Crystal  System  Theory  Remark  Thermochemical reaction threshold ΔE(0 K) [eV]
gas-phase dissociative ionization e⁻ + Zr(NMe2)2(OH) → Zr(NMe2)2 + OH⁺ + 2 e⁻  -  PBE0-D3(BJ)//ωB97X-D3(BJ)  not checked against measurements; a ground state's spin is unsure  18.45
gas-phase dissociative ionization e⁻ + Sn(OMe)3 → Sn(OMe)2⁺ (rearranged) + OCH3 + 2 e⁻  -  ωB97M-V//ωB97X-D3(BJ)  not checked against measurements  9.49
gas-phase dissociative electron attachment e⁻ + GeH2(NMe2)2 → GeH(NMe2)2⁻ + H  -  ωB97M-V//ωB97X-D3(BJ)  not checked against measurements  1.71
gas-phase dissociative electron attachment e⁻ + NEt → H2CN⁻ + CH3  parent molecule: ethylnitrene  r2SCAN-D4//ωB97X-D3(BJ)  not checked against measurements  0.49
gas-phase ion-pair formation e⁻ + PH2(SMe) → PH(SMe)⁺ + H⁻ + e⁻  -  r2SCAN-D4//ωB97X-D3(BJ)  not checked against measurements  10.04
gas-phase dissociative electron attachment e⁻ + 1-C4F8 → CF3CF2CFCF⁻ + F  parent molecule: octafluoro-1-butene  PBE0-D3(BJ)//ωB97X-D3(BJ)  not checked against measurements  2.62
Ta⁺ + Br⁻ ion-pair channel in gas-phase electron–TaBr collisions  -  CCSD(T)//ωB97X-D3(BJ)  not checked against measurements; includes a large, rough spin-orbit shift; a ground state's spin is unsure; an atom's spin-orbit lowering may be too small  7.94
the gas-phase dissociative ionization e⁻ + Fe(allyl) → Fe + allyl⁺ + 2 e⁻  -  r2SCAN-D4//ωB97X-D3(BJ)  not checked against measurements; a ground state's spin is unsure  10.00
dissociative electron attachment to gas-phase V(O)H yielding H⁻ and VO  -  ωB97M-V//ωB97X-D3(BJ)  not checked against measurements  1.84
the gas-phase dissociative ionization e⁻ + CrI → Cr + I⁺ + 2 e⁻  -  PBE0-D3(BJ)//ωB97X-D3(BJ)  not checked against measurements; includes a large, rough spin-orbit shift  12.96
the gas-phase dissociative ionization e⁻ + Sc(OH) → Sc⁺ + OH + 2 e⁻  -  B2GP-PLYP-D3(BJ)//ωB97X-D3(BJ)  not checked against measurements  11.36
the gas-phase ion-pair formation e⁻ + GeH2MeCl → GeH2Me⁺ + Cl⁻ + e⁻  -  CCSD(T)//ωB97X-D3(BJ)  not checked against measurements  8.04
the gas-phase dissociative ionization e⁻ + ReO3(NH2) → ReO2(NH2)⁺ + O + 2 e⁻  -  PBE0-D3(BJ)//ωB97X-D3(BJ)  not checked against measurements  14.72
the gas-phase ion-pair formation e⁻ + HNSi → NH⁻ + Si⁺ + e⁻  parent molecule: iminosilylene  PBE0-D3(BJ)//ωB97X-D3(BJ)  not checked against measurements  14.22
gas-phase dissociative electron attachment e⁻ + SiH3(SMe) → SiH3⁻ + SMe  -  r2SCAN-D4//ωB97X-D3(BJ)  not checked against measurements  2.11
gas-phase dissociative electron attachment e⁻ + InMe(OH2) → InMe⁻ + H2O  -  PBE0-D3(BJ)//ωB97X-D3(BJ)  not checked against measurements  0.00
electron-impact cracking of TaH₂F gas to TaH₂⁺ + F + 2e⁻  -  CCSD(T)//ωB97X-D3(BJ)  not checked against measurements  14.26
CH₂ + F⁺ + 2e⁻ channel in the electron ionization of gas-phase CH₂F  -  PBE0-D3(BJ)//ωB97X-D3(BJ)  not checked against measurements  22.55
gas-phase ion-pair formation e⁻ + RuCp(allyl)(CO) → RuCp(allyl)⁻ + CO⁺ + e⁻  -  B2GP-PLYP-D3(BJ)//ωB97X-D3(BJ)  not checked against measurements  15.69
gas-phase dissociative attachment (e + C₃F₆ → CF₃ + C₂F₃⁻)  parent molecule: hexafluoropropene  ωB97M-V//ωB97X-D3(BJ)  not checked against measurements  2.36
electron-impact cracking of CH₄ gas to CH₃⁺ + H + 2e⁻  -  r2SCAN-D4//ωB97X-D3(BJ)  -  14.40
the gas-phase ion-pair formation e⁻ + AlF3(C2H4) → AlF2(C2H4)⁺ + F⁻ + e⁻  -  PBE0-D3(BJ)//ωB97X-D3(BJ)  not checked against measurements  10.25
ion-pair production in the gas phase (e + Pt(CO)₃ → CO⁺ + Pt(CO)₂⁻ + e)  -  ωB97M-V//ωB97X-D3(BJ)  not checked against measurements  14.30
gas-phase dissociative electron attachment e⁻ + SnH2Et2 → SnHEt2 + H⁻  -  ωB97M-V//ωB97X-D3(BJ)  not checked against measurements  2.46